Computed values

Calculations on SrMg3Tl (I4mm) with r2SCAN, for the best-conducting or the mean polarisation yield a ħω_p of the lowest plasmon (most conductive polarisation or polarisation average) of 10.34 eV.
Calculations on the scandium aluminum boride ScAlB4 (Pbam) with r2SCAN, for the best-conducting or the mean polarisation (remark: above a zero of ε1 at 3.78 eV that is too damped to count) yield a ħω_p of the lowest plasmon (most conductive polarisation or polarisation average) of 20.78 eV.
Calculations on the Ba-Mg-Hg compound BaMg7Hg2 (P4/mmm) (wavelength: 633, thickness: 10) with PBEsol, for the best-conducting or the mean polarisation yield a ħω_p of the lowest plasmon (most conductive polarisation or polarisation average) of 9.25 eV.
Calculations on Li2IrSi3 (P63/mmc) with r2SCAN, for the best-conducting or the mean polarisation yield a ħω_p of the lowest plasmon (most conductive polarisation or polarisation average) of 1.41 eV.
Calculations on the Li-Mg-In compound Li2Mg2In (R3m) with r2SCAN, for the best-conducting or the mean polarisation (remark: above a zero of ε1 at 1.09 eV that is too damped to count) yield a ħω_p of the lowest plasmon (most conductive polarisation or polarisation average) of 11.12 eV.
With r2SCAN, for the best-conducting or the mean polarisation, we obtain for SrRhSn2 (Cmcm) a ħω_p of the lowest plasmon (most conductive polarisation or polarisation average) of 12.82 eV.
Calculations on Sr3Hg6Cd5Te2 (R-3m) (wavelength: 633, thickness: 10) with r2SCAN+rVV10, for the best-conducting or the mean polarisation yield a ħω_p of the lowest plasmon (most conductive polarisation or polarisation average) of 9.46 eV.
With r2SCAN+rVV10, for the best-conducting or the mean polarisation, we obtain for the lithium indium iodide LiInI (P4/nmm) a ħω_p of the lowest plasmon (most conductive polarisation or polarisation average) of 3.80 eV.
With r2SCAN, for the best-conducting or the mean polarisation, we obtain for Mg2Pt (P4/nmm) a ħω_p of the lowest plasmon (most conductive polarisation or polarisation average) of 8.80 eV.
With PBEsol, for the best-conducting or the mean polarisation, we obtain for the Y-Os-Be compound Y2Os3Be (R-3m) (wavelength: 450, thickness: 10) a ħω_p of the lowest plasmon (most conductive polarisation or polarisation average) of 16.74 eV.
With r2SCAN, for the best-conducting or the mean polarisation, we obtain for the Ba-Ga-Al compound BaGa2Al2 (I4/mmm) a ħω_p of the lowest plasmon (most conductive polarisation or polarisation average) of 12.31 eV.
Calculations on the Sc-Sn compound ScSn3 (Cmcm) with r2SCAN, for the best-conducting or the mean polarisation yield a ħω_p of the lowest plasmon (most conductive polarisation or polarisation average) of 14.32 eV.
Calculations on the calcium germanide CaGe (Cmcm) with r2SCAN, for the best-conducting or the mean polarisation yield a ħω_p of the lowest plasmon (most conductive polarisation or polarisation average) of 13.17 eV.
With r2SCAN+rVV10, for the best-conducting or the mean polarisation, we obtain for the scandium hafnium selenide Sc3Hf2Se6 (C2/m) (remark: above a zero of ε1 at 0.97 eV that is too damped to count) a ħω_p of the lowest plasmon (most conductive polarisation or polarisation average) of 19.52 eV.
Calculations on TiVSiC (P-3m1) with r2SCAN, for the best-conducting or the mean polarisation yield a ħω_p of the lowest plasmon (most conductive polarisation or polarisation average) of 21.16 eV.
Calculations on alpha-PdBi2 with r2SCAN+rVV10, for the best-conducting or the mean polarisation yield a ħω_p of the lowest plasmon (most conductive polarisation or polarisation average) of 12.73 eV.
With PBE, for the best-conducting or the mean polarisation, we obtain for the Ca-Pd-Sn compound CaPd2Sn (Fm-3m) (wavelength: 633, thickness: 10) a ħω_p of the lowest plasmon (most conductive polarisation or polarisation average) of 11.64 eV.
Calculations on the Li-Sn-Bi compound Li2SnBi (P4/mmm) (wavelength: 633, thickness: 10) with PBEsol, for the best-conducting or the mean polarisation yield a ħω_p of the lowest plasmon (most conductive polarisation or polarisation average) of 13.61 eV.
Calculations on the Li-Mg-Ga compound LiMg2Ga3 (Cmmm) with r2SCAN, for the best-conducting or the mean polarisation yield a ħω_p of the lowest plasmon (most conductive polarisation or polarisation average) of 13.33 eV.
Calculations on the copper gallium sulfide Cu3GaS4 (I-42m) with r2SCAN, for the best-conducting or the mean polarisation yield a ħω_p of the lowest plasmon (most conductive polarisation or polarisation average) of 1.94 eV.
With PBEsol, for the best-conducting or the mean polarisation, we obtain for the Sr-Au compound SrAu (Pm-3m) (wavelength: 633, thickness: 10) (remark: above a zero of ε1 at 2.32 eV that is too damped to count) a ħω_p of the lowest plasmon (most conductive polarisation or polarisation average) of 6.35 eV.
Calculations on LuCI (C2/m) with r2SCAN+rVV10, for the best-conducting or the mean polarisation yield a ħω_p of the lowest plasmon (most conductive polarisation or polarisation average) of 2.29 eV.
With PBEsol, for the best-conducting or the mean polarisation, we obtain for the lithium yttrium oxide Li2Y3O5 (C2/m) (wavelength: 633, thickness: 200) a ħω_p of the lowest plasmon (most conductive polarisation or polarisation average) of 2.21 eV and a photon energy at which the interband ε2 reaches 1 for the best-conducting or the mean polarization of 5.04 eV.
With PBEsol, for the best-conducting or the mean polarisation, we obtain for the Li-Mg-Ga compound LiMg2Ga2 (P4/m) (wavelength: 250, thickness: 10) (remark: above a zero of ε1 at 1.94 eV that is too damped to count) a ħω_p of the lowest plasmon (most conductive polarisation or polarisation average) of 12.53 eV.